interstitial O at the Σ9 (114)[1-10] symmetric tilt grain boundary in bcc Mo, one O atom per 0.21 nm² of boundary, pulled along its normal at 0 K with the lateral lattice held, 36-site bicrystal 4.5 Å across at its narrowest with boundaries 14 Å apart, strain counted from the clean bicrystal's length
functional: DFT (r2SCAN)
distance between the Mo-Mo neighbours that the load stretches most (at the highest stress): 3.21 Å
radius of the largest void, to the nearest nucleus (at the highest stress): 2.2 Å
largest lateral slip between neighbouring atoms (at the highest stress): 0.2 Å